[rev-vdW-DF2//r²SCAN+rVV10] EtOH adsorbed on β-Si3N4(0001) with 6.0 F and 6.0 NH per nm², adsorbed without dissociation, 0.67/nm² (remark: not checked against measurements): adsorption energy, defined as E(adsorbate/surface) − E(surface) − E(free adsorbate) = -0.51 eV